Ba15CaTe8O40 (P1) was studied in r2SCANh, where its computed Eg equals 4.28 eV.

The (51-2) surface of ZnInGeAs₃ (Cm) was studied in r²SCAN, where its surface energy γ equals 0.63 J/m2.

Rh₃SbTe (Cmcm) (temperature: 300) was studied in PET-OMat, anharmonic (SCPH), on a structure that the potential relaxed and DFT didn't, where its lowest static phonon frequency in the supercell at 300 K (SCPH, machine-learned potential) equals 12 cm^-1, its lowest static phonon frequency among unit-cell-doubling modes at 300 K from SCPH using a machine-learning interatomic potential equals 12 cm^-1, its lattice anharmonicity σ for thermal plus zero-point displacements at 300 K by SCPH with a machine-learning force field equals 0.26, its F_vib(300 K, SCPH, MLIP) equals -37.4 meV per atom, its SCPH stabilisation temperature with a machine-learned force field equals 60 K and its MLIP-based SCPH anharmonicity σ at T = 300 K excluding zero-point fluctuations equals 0.25.

the cerium hafnium nitride CeHf₂N₄ (Pnma) was studied in r²SCAN, where its average volume per atom equals 12.8 A^3/atom.

the lanthanum magnesium manganese oxide La₂MgMnO₆ (R-3) was studied in HSE, where its computed lowest direct bandgap equals 4.22 eV and its computed Eg^SOC equals 4.07 eV.

The (110) surface of scandium rhenium oxide Sc₃ReO (Pm-3m) was studied in r²SCAN, where its surface energy γ equals 1.34 J/m2.

Within HSE, Cu2ZnSiTe2Se2 (Fmm2) is found to have a computed lowest direct bandgap of 1.04 eV and a computed Eg^SOC of 0.83 eV.

the potassium indium telluride K₂In₂Te₃ (C2/m) was studied in HSE, where its computed Eg equals 1.63 eV.

Within r²SCAN, the (101) surface of marcasite iron disulfide (Pnnm) (spin-paired calculation) is found to have a surface energy γ of 0.99 J/m2.

Within r2SCAN+U, the scandium tungsten molybdenum oxide Sc₁₁W₁₂MoO₄₈ (P2/m) is found to have a compression modulus of 219 GPa.

H at an interstitial site (Hᵢ) in nickel silicide NiSi₆₄ (R-3m) was studied in r2SCAN, against HSE06's band edges, where its donor level below the CBM equals 0.47 eV, its depth of the deepest CTL from the closest band edge equals 0.43 eV, its acceptor charge transition level referenced to the VBM equals 0.66 eV and its E_f(H_i⁺, EF = E_VBM) equals 1.28 eV.

Within r²SCAN, TmHg (Pm-3m) is found to have a compression modulus of 80 GPa.